Calculated properties

[hybrid DFT (HSE06)] Cd8Te3Se4S [Cm]: calculated electronic band gap = 1.33 eV